Formula, System, Functional, Remark, Gibbs energy ΔG at 25 °C of the third intermediate (an adduct) referenced to infinitely separated reactants [kJ mol⁻¹], ΔG(isolated reactants → Si–O cleavage TS4) at 25 °C [kJ mol⁻¹], ΔGPC relative to isolated reactants (T = 25 °C) [kJ mol⁻¹]
aqueous Si-O scission with HF as the etching species (Si(OSiH3)F2-OSiH3 cluster for SiO2), "plus 6 explicit H2O, etchant conc. 1 M, proceeding associatively", LC-ωPBE-D3(BJ)/SMD//B3LYP-D4, this method missed its lab check, 29.7, 44.6, 28.0